Simulation summary

PBEsol+SOC run on (110)-oriented TaMnRuGa surface (space group F-43m, no. 216), 4.3 Å thick finished: magnetization M = 0.58 μ_B/atom
SCAN run on MnRuBi2P2 (space group Pm) finished: magnetization M = 0.58 μ_B/atom
HSE06 run on (100)-oriented Mn3Zn2Ga2 surface (space group C2/m, no. 12), 4.5 Å thick finished: magnetization M = 1.58 μ_B/atom
HSE06 run on YFeF6 (space group Fm-3m, no. 225) finished: magnetization M = 0.62 μ_B/atom